DFT results

Task: estimate the r2SCAN meta-GGA result for the Mössbauer hyperfine parameters of 99Ru in orthorhombic Mg<sub>8</sub>RuPt<sub>2</sub> [Immm].
Answer: isomer shift against Ru metal (Ru) -0.43 mm/s, quadrupole coupling (Ru) -0.43 mm/s, field gradient Vzz (Ru) -5.56 ×10²¹ V/m² and field gradient's asymmetry (Ru) 0.31

Q: What does r2SCAN meta-GGA give for trigonal BaMgPt<sub>2</sub>Ga<sub>2</sub> [P-3m1]?
A: The bulk modulus is 79 GPa.

Task: estimate the r2SCAN meta-GGA result for monoclinic La<sub>2</sub>Co<sub>5</sub>B<sub>4</sub> [C2/m].
Answer: formation energy -0.27 eV/atom

Q: What does r2SCAN meta-GGA give for triclinic Ag<sub>3</sub>ZnIn [P-1]?
A: The field gradient Vzz (In) is -2.21 ×10²¹ V/m², the field gradient's asymmetry (In) is 0.95, the quadrupole coupling size (In) is 41.3 MHz and the highest NQR line (In) is 6.35 MHz.

Task: estimate the r2SCAN+rVV10 result for monoclinic Cs<sub>2</sub>NpO<sub>2</sub>Se<sub>2</sub> [C2/m].
Answer: volume 28.9 Å³/atom

Q: What does r2SCAN+rVV10 give for La8NTe3S3 [R-3m]?
A: The plasma frequency is 1.42 eV, the rms Fermi velocity is 2.57 ×10⁵ m/s, the resistivity times mean free path is 75.4 ×10⁻¹⁶ Ω m², the lowest plasma frequency is 0.93 eV, the highest plasma frequency is 1.62 eV and the resistivity times mean free path along best axis is 62.4 ×10⁻¹⁶ Ω m².

Task: estimate the r2SCAN meta-GGA result for YAu2Ga [R-3m].
Answer: absorption of a small sphere in water (400 to 700 nm) 28 μm²/μm³ and absorption of a small sphere in water (700 to 1350 nm) 3.0 μm²/μm³

Q: What does r2SCAN+rVV10 give for triclinic La<sub>10</sub>Ru<sub>2</sub>Br<sub>15</sub> [P-1]?
A: The nearest neighbours (La–Ru) is 2.75 Å and the nearest neighbours (La–Br) is 3.01 Å.

Q: What does r2SCAN+rVV10 give for orthorhombic CsCuZrTeSe<sub>2</sub> [Cmcm]?
A: The electrons per atom (filled shells, Cs 5p) is 6.0, the band centre from the valence band top (filled shells, Cs 5p) is -9.64 eV, the electrons per atom (filled shells, Cu 3d) is 9.7, the band centre from the valence band top (filled shells, Cu 3d) is -2.99 eV, the electrons per atom (filled shells, Zr 4d) is 2.7 and the electrons per atom (filled shells, Te 5s) is 1.8.

Q: What does r2SCAN meta-GGA give for tetragonal La<sub>2</sub>ScPt<sub>4</sub>Si<sub>3</sub> [P-4m2]?
A: The interband ε2 (3 eV) is 9.2 and the interband ε2 (5 eV) is 9.0.

Task: estimate the r2SCAN meta-GGA result for monoclinic Na<sub>14</sub>Al<sub>4</sub>O<sub>13</sub> [P2<sub>1</sub>/c].
Answer: electron density of states mass 0.44 m_e, effective density of conduction states at 300 K 7.4e+18 per cm³, distance to the next conduction band 0.06 eV, hole mass 13 m_e, hole density of states mass 15 m_e and effective density of valence states at 300 K 1.5e+21 per cm³

Q: What does r2SCAN meta-GGA give for hexagonal CaTaGe<sub>3</sub> [P6<sub>3</sub>/mmc]?
A: The unscreened plasma energy of free electrons is 3.35 eV, the least unscreened plasma energy over polarisations is 2.98 eV, the lowest plasmon is 16.08 eV, the sunlight absorbed by an opaque piece is 48 %, the daylight through a 10 nm film is 24 % and the width of hyperbolic range is 0.00 eV.

Task: estimate the r2SCAN meta-GGA result for rhombohedral FeGa [R-3m].
Answer: net magnetic moment 1.18 μB/atom

Task: estimate the r2SCAN+rVV10 result for monoclinic AgBiSn<sub>2</sub>Se<sub>4</sub> [P2/m].
Answer: elastic constant (C11) 95.0 GPa, elastic constant (C12) 41.5 GPa, elastic constant (C13) 49.5 GPa, elastic constant (C22) 89.3 GPa, elastic constant (C23) 51.1 GPa and elastic constant (C33) 80.1 GPa

Task: estimate the r2SCAN+rVV10 result for orthorhombic Ba<sub>2</sub>ScSnSe<sub>5</sub> [Cmc2<sub>1</sub>].
Answer: field gradient Vzz (Sc) 1.67 ×10²¹ V/m², field gradient's asymmetry (Sc) 0.65, quadrupole coupling size (Sc) 8.90 MHz, highest NQR line (Sc) 1.82 MHz, field gradient Vzz (Sn) -10.3 ×10²¹ V/m² and field gradient's asymmetry (Sn) 0.88

Q: What does r2SCAN+rVV10 give for monoclinic SrCaN [P2<sub>1</sub>/m]?
A: The formation energy is -0.82 eV/atom.